Q: What does r²SCAN give for the (010) 180° DW in polar Pca21-phase HfO$_2$ (Pbca-like wall (tetragonal pattern reversed, polar layers in register), -2% biaxial strain across the polar axis) (remark: not checked against measurements; a lower form on the path isn't counted)?
A: The wall energy is -69.7 mJ/m² and the barrier for the whole wall to move one step (with oxygen crossing the cation plane) is 218.5 mJ/m².

Task: estimate the r²SCAN result for a Zn atom (bonded to 5 O at 1.96 to 2.35 Å) in amorphous oxide with a metal composition of In:Ga:Zn = 5:1:3 (no defects, quench #2) (remark: such values missed their lab check; a learned potential made the glass).
Answer: quadrupole coupling C_Q of ⁶⁷Zn -12.1 MHz and field-gradient asymmetry η 0.42

Q: What does RPBE give for the asymmetric 46.8° grain boundary (1 -12 8)/(14 -3 2) (Σ19) in fcc Ir (remark: not checked against measurements)?
A: The grain boundary energy is 1.54 J/m².

Q: What does optB88-vdW//rev-vdW-DF2 give for the reaction SiClCH3* → CH3* + SiCl* on Ni-terminated δ-Ni2Si(100) (axes b < a < c) (remark: the same calculation in rev-vdW-DF2 missed its lab check)?
A: The activation barrier from the adsorbed reactant is 0.83 eV.